Computed values

According to SevenNet-0 (machine-learned potential), rhombohedral TiCs<sub>4</sub>GeCl<sub>12</sub> (R-3m, rhombohedral) has an elastic constant C44 of 2.36 GPa, a Poisson's ratio (Hill average) of 0.369, a longitudinal speed of sound in a polycrystal of 2.052 km/s, a transverse speed of sound in a polycrystal of 0.935 km/s and an elastic Debye temperature of 97.69 K.